First-principles data

DFT-PBEsol predicts that silicon incorporated on the carbon sublattice in NbHf3CN2 (I4mm) (1-in-5 replacement) has a density of states within about 0.4 eV of the Fermi energy of 0.440 states/eV per atom.

DFT-PBEsol predicts that a substitutional silver atom in fcc iridium (3.7% Ag doping) has a density of states within about 0.4 eV of the Fermi energy of 0.978 states/eV per atom.